DFT results

1. ferroelectric orthorhombic HfO2, N(O)–Sc(Hf) pair, charge +1, spin 1/2, on the O site with 3 Hf at a mean 2.10 Å, about C1 symmetry, nucleus: O with 3 Hf at 2.04 to 2.13 Å, 2.56 Å from the atom with the most spin: DD-PBE0 on HSE06 geometries (remark: the electron may be partly the host's own) isotropic hyperfine parameter a for ¹⁷O -9.38 MHz, anisotropic ¹⁷O hyperfine coupling constant b (A∥ = a + 2b) -5.28 MHz, C_Q(¹⁷O) 1.78 MHz, site spin magnetisation (Voronoi-cell integration) 0.031 electrons
2. corundum (Al2O3), C(O)–Hf(Al) pair, charge 0, spin 1/2, about C1 symmetry, nucleus: O with 4 Al at 1.86 to 1.97 Å, 2.63 Å from the atom with the most spin: PBEsol on HSE06 geometries isotropic hyperfine parameter a for ¹⁷O -21.1 MHz, anisotropic ¹⁷O hyperfine coupling constant b (A∥ = a + 2b) -5.90 MHz, C_Q(¹⁷O) 2.03 MHz, site spin magnetisation (Voronoi-cell integration) 0.039 electrons
3. HfZrO4 (Pc), Ag on Hf's site, polar orthorhombic phase, Hf and Zr in alternate (001) planes, charge 0, spin 1/2, about C1 symmetry, nucleus: O with 1 Ag at 2.06 Å, 2 Zr at 2.15 to 2.31 Å and 1 Hf at 2.19 Å, 2.64 Å from the atom with the most spin: DD-PBE0 on HSE06 geometries isotropic hyperfine parameter a for ¹⁷O -4.41 MHz, anisotropic ¹⁷O hyperfine coupling constant b (A∥ = a + 2b) -3.00 MHz, C_Q(¹⁷O) -5.06 MHz, site spin magnetisation (Voronoi-cell integration) 0.015 electrons
4. rutile GeO2, Tc(Ge) center, charge +2, spin 1/2, about D2h symmetry, nucleus: O with 3 Ge at 1.88 to 1.93 Å, 3.33 Å from the atom with the most spin, mean of 4 alike: r2SCAN on HSE06 geometries (remark: in a test radical the isotropic part was over 25% off the all-electron value) isotropic hyperfine parameter a for ¹⁷O -0.56 MHz, anisotropic ¹⁷O hyperfine coupling constant b (A∥ = a + 2b) -0.26 MHz